When the Ni$_{2}$In$_{3}$(10$\bar{1}$0) surface [P$\bar{3}$m1] (11.3-Å-thick slab) is calculated with DFT (PBEsol), the mean nearest-neighbour distance is 2.574 Å, the film thickness (nucleus to nucleus) is 10.18 Å and the separation of the closest pair of atoms is 2.471 Å.